Computed values

transition-state theory on r2SCAN+rVV10 (no better than guessing on published processes) predicts that the initial uptake of HfCl4 after the inhibitor 3-hexyne (100 Pa; a layer with a one-molecule gap in each cell wherever it stays) on bare ruthenium(0001) versus amorphous HfO$_{2}$, OH coverage 6.7 nm⁻² (precursor at 10 Pa) (remark: this method missed its lab check on sticking probabilities; first steps on ideal surfaces, not a film's selectivity; one patch of a glass that a learned potential made; this approach missed its lab check on selectivity; uptake on HfO2 may be too high; uptake on Ru(0001) is rough) has a base-10 logarithm of the uptake rate on Ru(0001) relative to HfO$_{2}$ at 150 °C of -1.1.